Simulation summary

r2SCAN predicts that Chevrel-phase Mo6YSe8 has a mean interband contribution to Im ε between 800 and 2500 nm of 3.8, an average C_abs/V of a small sphere in water (λ = 700–1350 nm) of 1.4 μm² per μm³ and an average C_abs/V of a small sphere in water (λ = 400–700 nm) of 6.9 μm² per μm³.
r2SCAN predicts that Pd3Pt5P [Cmcm] has a mean interband contribution to Im ε between 800 and 2500 nm of 72.0, an average C_abs/V of a small sphere in water (λ = 700–1350 nm) of 3.1 μm² per μm³ and an average C_abs/V of a small sphere in water (λ = 400–700 nm) of 15.0 μm² per μm³.
r2SCAN predicts that AgPd5P [P4/mmm] has a mean interband contribution to Im ε between 800 and 2500 nm of 34.7, an average C_abs/V of a small sphere in water (λ = 700–1350 nm) of 5.1 μm² per μm³ and an average C_abs/V of a small sphere in water (λ = 400–700 nm) of 17.7 μm² per μm³.
r2SCAN gives Sr2TiNbO5S [P4mm] a mean interband contribution to Im ε between 800 and 2500 nm of 1.9, an average C_abs/V of a small sphere in water (λ = 700–1350 nm) of 23.5 μm² per μm³ and an average C_abs/V of a small sphere in water (λ = 400–700 nm) of 1.9 μm² per μm³.
r2SCAN predicts that PtLi2Si [P6_3/mmc] has a mean interband contribution to Im ε between 800 and 2500 nm of 8.0, an average C_abs/V of a small sphere in water (λ = 700–1350 nm) of 11.6 μm² per μm³ and an average C_abs/V of a small sphere in water (λ = 400–700 nm) of 25.5 μm² per μm³.
r2SCAN gives BaSrPt [Pnma] a mean interband contribution to Im ε between 800 and 2500 nm of 35.6, an average C_abs/V of a small sphere in water (λ = 700–1350 nm) of 6.6 μm² per μm³ and an average C_abs/V of a small sphere in water (λ = 400–700 nm) of 30.0 μm² per μm³.
r2SCAN predicts that Rh4CaKAs4 [Cmmm] has a mean interband contribution to Im ε between 800 and 2500 nm of 19.7, an average C_abs/V of a small sphere in water (λ = 700–1350 nm) of 9.2 μm² per μm³ and an average C_abs/V of a small sphere in water (λ = 400–700 nm) of 18.1 μm² per μm³.
r2SCAN predicts that Ni2CaSi [P6_3/mmc] has a mean interband contribution to Im ε between 800 and 2500 nm of 9.9, an average C_abs/V of a small sphere in water (λ = 700–1350 nm) of 5.5 μm² per μm³ and an average C_abs/V of a small sphere in water (λ = 400–700 nm) of 27.2 μm² per μm³.
r2SCAN predicts that SnPtLi [F-43m] has a mean interband contribution to Im ε between 800 and 2500 nm of 23.8, an average C_abs/V of a small sphere in water (λ = 700–1350 nm) of 2.6 μm² per μm³ and an average C_abs/V of a small sphere in water (λ = 400–700 nm) of 35.5 μm² per μm³.
r2SCAN gives Ir7Mg [Fm-3m] a mean interband contribution to Im ε between 800 and 2500 nm of 78.2, an average C_abs/V of a small sphere in water (λ = 700–1350 nm) of 2.0 μm² per μm³ and an average C_abs/V of a small sphere in water (λ = 400–700 nm) of 8.5 μm² per μm³.
r2SCAN predicts that MoNbSeS2 [P2_1/m] has a mean interband contribution to Im ε between 800 and 2500 nm of 10.4, an average C_abs/V of a small sphere in water (λ = 700–1350 nm) of 5.1 μm² per μm³ and an average C_abs/V of a small sphere in water (λ = 400–700 nm) of 8.9 μm² per μm³.
r2SCAN gives Al3Pt2Si [Pn-3m] a mean interband contribution to Im ε between 800 and 2500 nm of 41.5, an average C_abs/V of a small sphere in water (λ = 700–1350 nm) of 2.3 μm² per μm³ and an average C_abs/V of a small sphere in water (λ = 400–700 nm) of 35.3 μm² per μm³.
r2SCAN gives Ga3Pt5 [Cmmm] a mean interband contribution to Im ε between 800 and 2500 nm of 24.7, an average C_abs/V of a small sphere in water (λ = 700–1350 nm) of 5.3 μm² per μm³ and an average C_abs/V of a small sphere in water (λ = 400–700 nm) of 12.3 μm² per μm³.
r2SCAN gives Al2Pd2Ba [I4/mmm] a mean interband contribution to Im ε between 800 and 2500 nm of 26.2, an average C_abs/V of a small sphere in water (λ = 700–1350 nm) of 4.7 μm² per μm³ and an average C_abs/V of a small sphere in water (λ = 400–700 nm) of 40.4 μm² per μm³.
r2SCAN gives PtCaSb [Pnma] a mean interband contribution to Im ε between 800 and 2500 nm of 18.4, an average C_abs/V of a small sphere in water (λ = 700–1350 nm) of 9.5 μm² per μm³ and an average C_abs/V of a small sphere in water (λ = 400–700 nm) of 15.2 μm² per μm³.
r2SCAN gives RhLi2As [F-43m] a mean interband contribution to Im ε between 800 and 2500 nm of 13.6, an average C_abs/V of a small sphere in water (λ = 700–1350 nm) of 8.1 μm² per μm³ and an average C_abs/V of a small sphere in water (λ = 400–700 nm) of 43.8 μm² per μm³.